Calculated properties

## O vacancy with added S near the amorphous SiO2/amorphous InGaZnO4 interface, depth in a-InGaZnO4 = 0.8 Å, relative to interface 1
HISS results
remark: one site in one model; the glass itself may hold the carrier; the passivant doesn't stay bonded at the defect; includes a wider rearrangement of the stack; an unsure charge correction; its depth differs with its charge; the same calculation in HSE06 missed its lab check
transition level above valence band of amorphous InGaZnO4 (+6/0): 2.74 eV

## α-cristobalite SiO2(101) with 4.9 single Si-OH groups per nm², reaction O-SiH2(NHtBu)* + OH → O-SiH2(OH)* + NHtBu (ligand's substitution by a radical; following O-H* + SiH2(NHtBu)2 → O-SiH2(NHtBu)* + tBuNH2; the grafted Si is bonded to one O of the surface), cell cross-section 1.63 nm² parallel to the surface
RPBE//r²SCAN+rVV10 results
remark: not checked against measurements; no saddle was found
overall barrier (largest rise from any state to a later one, desorption included): 0.21 eV

## O vacancy near the interface of orthorhombic Hf0.5Zr0.5O2(100) on amorphous Al2O3, 0.1 Å into the orthorhombic Hf0.5Zr0.5O2 from interface 2, at a site bonded to 1 Al + 1 Hf + 1 Zr
TASK results
remark: one site in one model; a metastable level in HSE06; the same calculation in HSE06 missed its lab check
transition level above valence band of orthorhombic Hf0.5Zr0.5O2 (+2/+1): 4.25 eV
transition level above valence band of orthorhombic Hf0.5Zr0.5O2 (+1/0): 3.39 eV

## zinc oxide (space group P63mc), Cu substituting for Zn at a mixed (a+c) threading dislocation, b = 1/3⟨11-23⟩, line direction [0001], slip plane (1-100), lowest-energy core found, one defect every 10.4 Å along the line
HSE06 on r²SCAN geometries results
remark: the same calculation in r2SCAN missed its lab check in Si; may not be converged with the cell's size
binding energy to the dislocation (positive if they attract, charge 0): 0.86 eV

## H-covered Si(001)-(2×1) with unrebonded SB step edges, apart from the reacting sites, reaction SbH3(g) → SbH2* + H* (dissociative adsorption) at two neighbouring atoms of a step's edge (bare Si and bare Si), cell cross-section 4.73 nm² parallel to the surface
rev-vdW-DF2//r²SCAN+rVV10 results
remark: not checked against measurements
reaction energy (from the separated reactants to the product): -2.68 eV

## amorphous In-Ga-Zn-O (In:Ga:Zn = 1:3:6), metal with a share of the trapped electrons at an O vacancy (charge 0)
HSE06 on r²SCAN geometries results
remark: such values missed their lab check, which had only other elements; a learned potential made the glass; some sites may ionize in a larger cell
size of the quadrupole coupling C_Q of ¹¹⁵In (mean over 5 sites where that is In): 287 MHz
size of the quadrupole coupling C_Q of ¹¹⁵In (lowest of 5 sites where that is In): 194 MHz
size of the quadrupole coupling C_Q of ¹¹⁵In (highest of 5 sites where that is In): 361 MHz
scatter (1σ) of the size of the quadrupole coupling C_Q of ¹¹⁵In (over 5 sites where that is In): 67 MHz

## Br at the coincidence-site interface joining Mo(001) to TiN(001), solute coverage 1 atom per 0.79 nm², 8:9 coincidence cell, 45° rotation, TiN strained -0.7% and -0.7%
r2SCAN results
remark: not checked against measurements; an idealized interface, with no sites tried inside the TiN
free-surface segregation energy from a substitutional site in bulk Mo (negative if bound) (solute on the TiN fracture surface): -5.98 eV

## Si0.5Ge0.5(100)-2×1 with one H saturating the dangling bond of each dimer atom, etch step (*Ge)(*GeH)(*Si)SiH → the surface without it + SiH2(g) (SiH2 leaving, with its neighbour's H), at the Si that starts bonded to H at 1.49, Si at 2.36, Ge at 2.40 and Ge at 2.45 Å, whose 2.40 Å bond breaks, whose 2.36 Å bond breaks, whose 2.45 Å bond breaks, 1.22 nm² cell
r²SCAN+rVV10 results
remark: one random arrangement of the alloy; the saddle covers only part of the step
Si-H distance at the transition state (a bond that the reaction forms): 2.00 Å
Ge-H distance at the transition state (a bond that the reaction breaks): 1.59 Å
Si-Ge distance at the transition state (a bond that the reaction breaks, shorter of two): 2.39 Å
Si-Ge distance at the transition state (a bond that the reaction breaks, longer of two): 2.89 Å
Si-Si distance at the transition state (a bond that the reaction breaks): 2.36 Å
lower bound on the transition state's imaginary frequency: 578 cm-1

## thermal ALD of Ru on Ru(10-15) from Ru(EtCp)(dmpd), then O3, then H2, doses: 10 Pa for 2 s then 100 Pa for 10 s then 100 Pa for 10 s, with 5 s purges, dmpd: 2,4-dimethylpentadienyl
a mean-field microkinetic model on optB88-vdW//rev-vdW-DF2 (worse than guessing on published processes) results
remark: this model missed its lab check; every site acts as a step edge in the model; the precursor already loosens a ligand as it lands; the model has no sink for the precursor's carbon, so any that stays limits growth; no sign that the precursor is stable
highest temperature of the ALD window (scanned from 50 to 400 °C): 400 °C

## cyclo[CH2CH2CH2CH2CH2CH2] adsorbed on Mo/Si-terminated tetragonal MoSi2(110)
RPBE//rev-vdW-DF2 results
remark: the same calculation in rev-vdW-DF2 missed its lab check
adsorption energy (negative if bound): 0.22 eV
formation energy (against CH4(g) and H2(g)): 4.93 eV

## amorphous ternary oxide containing gallium and zinc in a mole ratio of 5 to 1, O atom (bonded to 2 Ga and 1 Zn; 2.95 Å from the defect) at an O vacancy holding two H (charge 0; as two H on metals; the missing O was bonded to 3 Ga; nearest metals Ga at 1.8 Å, Ga at 2.1 Å, Ga at 2.2 Å, Ga at 3.1 Å and Zn at 3.4 Å)
HSE06 on r²SCAN geometries results
remark: such values missed their lab check; a learned potential made the glass
quadrupole coupling C_Q of ¹⁷O: 6.31 MHz

## unmodified ZrO2(001) in the monoclinic phase, ordered monolayer of the amine C12H27N (R-NH2 → RNH2*, R = dodecyl)
BEEF-vdW on rev-vdW-DF2 geometries results
remark: this kind of calculation missed its lab check; at one density or more, includes a rearrangement of the surface
packing density with the lowest energy per molecule (out of 2.48 and 3.73): 2.48 molecules/nm²

## O_N near the interface of the Si3N4-capped polar faces of GaN, 6.0 Å from the Si3N4/N-face GaN(000-1) interface (interface 2), on the GaN side
TASK results
remark: one site in one model; shallow levels aren't counted
stable charge across the gap of GaN: 1 e

## OH-terminated amorphous InGaZnO4 (6.9 OH nm⁻²), band of the bend of OH bonded to two Zn (one mode per cell) at the reacting site before the step O-HfCl3* + H2O → O-HfCl2(OH)* + HCl (earlier: HfCl4 binds at O-H and loses Cl as HCl), cell covering 1.2 square nanometres
r²SCAN+rVV10 results
remark: not checked against measurements; one small patch, and a learned potential made the glass; other bonds also changed, which the equation doesn't show
infrared intensity (per cell, field normal to the surface): 7.8 km/mol

## S substituting for Si at the coincidence interface of tetragonal WSi2(110) with Ta-terminated WC-type TaN(0001), one solute atom per 0.71 nm², matched at 4:9 surface cells, rotated by 0.2°, TaN strained by 3.1% and 2.3%
r2SCAN results
remark: not checked against measurements; an idealized interface, with no sites tried inside the TaN
segregation energy from a substitutional site in bulk WSi2 (negative if bound) (most stable site): -1.28 eV

## near-interface Ge dangling bond with two Si and one Ge back-bonds at SiO2 on strain-relaxed Si0.25Ge0.75(001), 0.9 Å into the Si0.25Ge0.75 from interface 1, total charge 0, reaction: Ge-H + H′2 → Ge-H′ + HH′
HSE06 + transition-state theory with a kT/h prefactor results
remark: one path at one site in one model; this method missed its lab check
log10 of the zero-point-corrected forward rate per second (at 125 °C): -24.7
log10 of the zero-point-corrected forward rate per second (at 400 °C): -9.1

## an intermediate of the gas-phase insertion RhCl(CO)2 + GeH2 → Rh(GeH2Cl)(CO)2, singlet, with both the old and the new bonds, off the path
r²SCAN-D4//ωB97X-D3(BJ) results
remark: not checked against measurements
enthalpy at 298 K relative to the separated reactants: -223.9 kJ/mol

## otherwise clean Si0.25Ge0.75(001)-2×1, band of the Si-Cl stretch of Cl bonded to Si (one mode per cell) at the reacting site before the step Cl* + H* → HCl(g) (at neighbouring atoms of two dimers in one row (Si-Cl and Si-H)), 2.5 nm² cell
PBEsol results
remark: not checked against measurements; rough, from few k-points
infrared intensity (per cell, summed over both in-plane directions): 24 km/mol

## amorphous Al2O3 surface at a coverage of 7.2 OH per nm², surface O atom (bonded to H and 2 Al; donating an H bond to O; 2.5 Å below the adsorbate-free surface's top heavy atom) beside intact adsorbed W(CO)6, adsorbate coverage of 0.90 per nm²
PBEsol ΔSCF on r²SCAN+rVV10 geometries results
remark: its lab check passed, but had no case like this; one small patch, and a learned potential made the glass; the surface is metastable, as it has a lower form; a bond of the surface opens
core-level O 1s binding energy (from the vacuum level of the adsorbate-free surface, calibrated to one measured line): 537.65 eV
core-level O 1s binding-energy shift (relative to the substrate's own line): 1.60 eV

## ordered Hf0.5Zr0.5O2 (space group Pc), nearest-neighbor Va_O–H_i pair, 2Hf+1Zr-coordinated O site (mean 2.11 Å), net spin polarization 1 μB in the +2 charge state and 0 μB in the +1 charge state, +1 state taken in its metastable configuration
HISS results
remark: one charge is never the lowest (negative U); the pair isn't bound at some charges
mass-weighted displacement ΔQ between the charge states (+2/+1): 2.96 amu^½ Å
largest displacement of an atom between the charge states (+2/+1): 0.13 Å

## CCHCHCHCO* on Rh(100)
optB88-vdW//rev-vdW-DF2 results
remark: the same calculation in rev-vdW-DF2 missed its lab check
formation energy (against CH4(g), H2O(g) and H2(g)): 4.83 eV

## hexagonal lanthanum oxide, O_i, μ_tot(q = +2) = 0 μB, μ_tot(q = +1) = 1 μB, q = +1 in a metastable atomic configuration
HISS results
remark: one charge is never the lowest (negative U); from an extrapolated curve; such values missed their lab check
relaxation energy (charge +2, from the geometry of charge +1): 3.32 eV
relaxation energy (charge +1, from the geometry of charge +2): 4.65 eV

## amorphous Na2Si2O5, reaction Na-O + H2 → Na-H + H-O of one molecule with one Na-O bond, at one 2.24 Å bond picked as typical, with the attacked Na bonded to 5 O, and the leaving O to 1 Si and 3 Na at angles of 86°, 116° and 120° to the bond
PBE0-D3(BJ) on r²SCAN+rVV10 geometries results
remark: a learned potential made the glass; the attacked bond doesn't fully break
calculated gap of the cell at Γ (at the transition state): 5.96 eV
calculated gap of the cell at Γ (in the product): 4.98 eV

## dangling bond on an As atom bonded to two Ga and one As, near the interface of Al2O3 deposited on the As-terminated GaAs(001) surface, 1.2 Å into the GaAs from interface 1, the upper As-terminated (001) face of GaAs against Al2O3, total charge 0, reaction: As-H → bare As + H on a nearby anion
r²SCAN + harmonic transition-state theory results
remark: one path at one site in one model; only H's modes are counted; no tunnelling; not checked against measurements
kinetic isotope effect on the forward rate, hydrogen over deuterium (at 125 °C): 2.2
kinetic isotope effect on the forward rate, hydrogen over deuterium (at 400 °C): 1.7
kinetic isotope effect on the reverse rate, hydrogen over deuterium (at 125 °C): 5.3
kinetic isotope effect on the reverse rate, hydrogen over deuterium (at 400 °C): 2.8

## monoclinic hafnium oxide, nearest-neighbor F_O–In_Hf pair, charge +1, spin 1/2, on the O site with 3 Hf at a mean 2.08 Å, about C1 symmetry, nucleus: Hf with 7 O at 2.04 to 2.26 Å, 2.26 Å from the atom with the most spin
PBEsol on HSE06 geometries results
remark: the isotropic part lacks core polarization
isotropic ¹⁷⁷Hf hyperfine coupling a: -10.4 MHz
axial ¹⁷⁷Hf hyperfine coupling b (A∥ = a + 2b): -0.33 MHz

## Ga_Hf near the a-HfO2/a-In3GaZn2O8 interface, site in the amorphous HfO2 film, 0.7 Å off interface 2, CN = 8 (O)
HISS results
remark: one site in one model; the same calculation in HSE06 missed its lab check
transition level above valence band of amorphous In3GaZn2O8 (0/-1): 1.56 eV

## zero-bias junction of FE Hf0.5Zr0.5O2(001) (Pca2_1) with O-terminated RuO2(100) on both sides, 8 cation planes thick, ordered alloy, rutile RuO2 strained to fit the film, abrupt single-domain model, polarization counted from cubic fluorite, with 1/2 O added for each outermost cation at its top interface, polarized toward the top interface
LDA on r²SCAN+rVV10 geometries results
remark: the same calculation in HSE06 missed its lab check
electron barrier (interface that the polarization points away from): 3.09 eV
electron barrier (interface that the polarization points toward): 3.52 eV
hole barrier (interface that the polarization points away from): 0.94 eV
hole barrier (interface that the polarization points toward): 0.50 eV

## amorphous In-Ga-Zn-O (In:Ga:Zn = 2:1:3), O atom (of a hydroxyl; neighbours Zn at 2.10 Å (which has 4 O), In at 2.24 Å (6 O), In at 2.30 Å (6 O); H at 0.984 Å; 0.98 Å from the defect) at interstitial H (charge +1; as a hydroxyl; nearest metals Zn at 2.4 Å, Zn at 2.4 Å, In at 2.5 Å, In at 2.6 Å and In at 2.7 Å)
r²SCAN with half a core hole results
remark: such values missed their lab check; a learned potential made the glass
shift of the onset of the O K-edge absorption (relative to the same atom without the defect): 2.01 eV
shift of the centroid of the O K-edge absorption (relative to the same atom without the defect): 1.33 eV

## Ge(100)-(2×1), with one H on each dimer atom, ordered monolayer of the alkene C13H26O (Ge-H* + R-CH=CH2 → Ge-CH2CH2R*, R = 11-hydroxyundecyl), 3.13 molecules per nm², 1 per cell
rev-vdW-DF2 results
remark: this kind of calculation missed its lab check; such changes were mostly too negative
change in work function on coating (the step in the vacuum level, with no band bending): -0.24 eV

## N2H4 adsorbed on (321)-oriented Mo precovered with ethylbenzene at 1.2 × 10¹⁴ molecules/cm², 1.67 nm² cell, PhEt: ethylbenzene
r²SCAN+rVV10//rev-vdW-DF2 results
remark: the same calculation in rev-vdW-DF2 missed its lab check on clean surfaces
adsorption energy (negative if bound): -1.83 eV

## rearranged a-Si3N4 slab with NH2 and NH species, one impact of a neutral 25 eV Ne atom, incidence along the surface normal, impact parameter 1.12 Å with respect to N at 4.2 Å depth and 0.41 Å with respect to Si at 5.2 Å depth, surface temperature 0 K, depth counted downward from the top host atom
r²SCAN molecular dynamics results
remark: one trajectory, not a mean; a learned potential made the glass
depth of the projectile (at 26.4 fs): 3.04 Å
depth of the projectile (at 31.5 fs): 3.66 Å
depth of the projectile (at 36.5 fs): 4.08 Å
depth of the projectile (at 46.9 fs): 4.22 Å
depth of the projectile (at 73.9 fs): 3.15 Å
depth of the projectile (at 115.9 fs): 1.48 Å

## [Ru(C2O4)3]³⁻ dissolved in water, octahedral, doublet, ligand bound by 6 carboxyl O; ligand, in any protonation state: oxalate
ωB97M-V/SMD//B3LYP-D4 with no outer waters results
Wiberg bond order from Ru to the ligand's carboxyl O: 0.39